compound & symmetry & theory & remark & result \\
\hline
matlockite-type BaFI & - & GLLB-SC & doubtful & hole mass (harmonic mean over directions) 1.017 m_e \\
Ti2RuAl & P4/mmm & PET-OMAD-S (machine-learned potential) & - & elastic constant C44 80.23 GPa; Poisson's ratio (Hill average) 0.347; longitudinal speed of sound in a polycrystal 5.859 km/s; transverse speed of sound in a polycrystal 2.837 km/s; elastic Debye temperature 386.1 K \\